triclinic AgH3C5O3S [P-1], holes
functional: HSE06 + spin-orbit coupling
Seebeck coefficient at 300 K (doping 1e+18 per cm³): 717 μV/K
Seebeck coefficient at 300 K (doping 1e+19 per cm³): 519 μV/K
Seebeck coefficient at 300 K (doping 1e+20 per cm³): 321 μV/K
Seebeck coefficient at 300 K (doping 1e+21 per cm³): 125 μV/K